First-principles data

crystal; symmetry; system; functional; remark; result
Mg4Te3Se; #121; -; r2SCAN+rVV10; -; compression modulus 41 GPa
ZnAl4; R-3m; (0001) surface; r²SCAN; -; work function φ 4.34 eV
Sc2SbSe; #194; -; r²SCAN; -; E_f -1.48 eV atom⁻¹
(10-11)-oriented GaHfO3 surface; #162; -; r²SCAN; -; surface formation energy 0.91 J m-2
Tb4ReGa12; Im-3m; -; r²SCAN; -; "modulus of rigidity 47 GPa; elastic modulus 119 GPa"
CaCo3Ti4O12; #204; -; r2SCAN+U; -; V/N 10.3 Å3/atom
(012)-oriented Rb2AgVSe4 surface; #70; -; r2SCAN+rVV10; perhaps lowered by a distortion; surface formation energy 0.14 J m-2
Cu2BeSiTe4; Pc; (100) surface; r2SCAN+rVV10; may be polar; surface formation energy 0.56 J m-2
(12-32)-oriented Zr2Be17 surface; #166; -; r2SCAN+rVV10; -; surface formation energy 2.89 J m-2
Ca7Sc2O10; P-1; -; r²SCAN; -; "modulus of rigidity 78 GPa; elastic modulus 192 GPa"
(101)-oriented calcium ferrite-type CaAl2O4 surface; -; against: GaN; band alignment (HSE06, as a correction to r2SCAN); about 3.9 eV more on a face of like energy; HSE06 CBO vs. GaN 1.39 eV
K3Cu3W2S7; P21; temperature: 300, doping: 20; scattering in proportion to the density of states in r2SCAN with spin-orbit coupling; -; "S (n-type, 10²⁰ cm⁻³, 300 K, τ ∝ 1/DOS) -66 μV/K; Seebeck coefficient at 300 K and a hole concentration of 10²⁰ cm⁻³ (scattering rate proportional to the DOS) -83 μV/K"